{"compound": "Ni1 P4 Si4", "space_group": "P1, No. 1", "method": "DFT-r2SCAN", "nickel 3d occupation number per atom": 8.8, "Ni 3d-band center vs. EF (occupied states) [eV]": -2.89, "silicon 3p occupation number per atom": 2.6, "phosphorus 3p occupation number per atom": 3.6, "P 3p-band center vs. EF (occupied states) [eV]": -4.77}
{"compound": "Se3 Sn2 Sr1", "space_group": "Pmc2₁, No. 26", "method": "r2SCAN+rVV10 shifted to the HSE06 gap", "index of refraction along a at a wavelength of 589 nm": 4.01, "refractive index for 589 nm light polarised parallel to the b-axis": 4.61, "refractive index n in the crystallographic c direction at λ = 589 nm": 4.13}
{"compound": "C₁₁H₁₅NO₂", "space_group": "P2₁, No. 4", "method": "r2SCAN + spin-orbit coupling", "electronic band gap at the r2SCAN+SOC level [eV]": 3.43}
{"compound": "ordered Sc₁.₅Al₀.₅N", "space_group": "P6₃/mmc, No. 194", "method": "DFT-r2SCAN", "R at λ = 450 nm [%]": 33, "R at λ = 550 nm [%]": 43, "R at λ = 633 nm [%]": 50, "R at λ = 650 nm [%]": 48}
{"compound": "Ca2 In1 Zn1", "space_group": "Fm3̄m, No. 225", "method": "DFT-r2SCAN", "absorption cross section per particle volume (C_abs/V) for a small sphere immersed in water, 400 to 700 nm [μm²/μm³]": 24, "absorption cross section per particle volume (C_abs/V) for a small sphere immersed in water, 700 to 1350 nm [μm²/μm³]": 8.2}
{"compound": "Ba4 O9 Ta2", "space_group": "C2/c, No. 15", "method": "r2SCAN + spin-orbit coupling", "valence-band spin splitting Δv [meV]": 0.00, "valence-band spin-splitting strength αv [eV Å]": 0.00, "spin splitting of the conduction band [meV]": 0.00, "conduction band spin splitting parameter αc [eV Å]": 0.00}
{"compound": "Au1 La1 Se2", "space_group": "Pbcm, No. 57", "method": "r2SCAN+rVV10", "mean Bader charge on lanthanum atoms [e]": 1.84, "mean Bader charge on gold atoms [e]": -0.17, "mean Bader charge on selenium atoms [e]": -0.83}
{"compound": "Hf3Mn2Zn", "space_group": "P4/mmm", "method": "DFT-r2SCAN", "⟨ε2^inter⟩ (800–2500 nm)": 32}
{"compound": "KSmSeS", "space_group": "R3m", "method": "r2SCAN+rVV10 shifted to the HSE06 gap", "remark": "4f levels left out", "direct absorption edge (α = 1 μm⁻¹) [eV]": 3.48, "theoretical absorption onset relative to the band gap [eV]": 0.67, "direct absorption edge (α = 10 μm⁻¹) [eV]": 3.61, "589 nm absorption coefficient due to k-conserving transitions [per μm]": 0.00, "ideal solar cell efficiency for a 0.5 μm thick absorber with direct absorption only [%]": 1.1}
{"compound": "Al3 Pt2 Y3", "space_group": "Pnma, No. 62", "method": "DFT-r2SCAN", "theoretical bandgap [eV]": 0.00}
{"compound": "C₂₆H₂₆BrN₃O₃", "space_group": "P1, No. 1", "method": "r2SCAN+rVV10", "EFG Vzz (Br) [×10²¹ V/m²]": 74.1, "ηQ(Br)": 0.09, "size of the Br NMR quadrupolar coupling CQ [MHz]": 553, "maximum bromine nuclear quadrupole resonance (NQR) frequency [MHz]": 277}
{"compound": "CaCd2", "space_group": "Imma", "method": "DFT-r2SCAN", "Fermi-level DOS projected onto Ca 3d orbitals (per eV per Ca atom)": 0.69, "Fermi-level DOS projected onto Cd 4d orbitals (per eV per Cd atom)": 0.005}